Calculations on NaMgAl13Te20 in P1, no. 1 with r2SCAN+rVV10 yield a bulk modulus B of 22 GPa.
With DFT (r2SCAN), we obtain for Na2MgSnSi4O12 in C2, no. 5 a theoretical bandgap of 4.53 eV.
In the lab, InSe (phase not stated) shows a density of 5.55 g/cm³. Calculations on InSe in R-3m with rev-vdW-DF2 yield a ρ of 4.95 g cm⁻³ and an energy above the convex hull of competing phases of 27 meV/atom.
Calculations on Co2Ga2SnGe in R3m, no. 160 with DFT (PBEsol) yield a ρ of 7.93 g cm⁻³, an energy above the convex hull of competing phases of 119 meV/atom and a total DOS at the Fermi energy of 0.67 per eV per atom.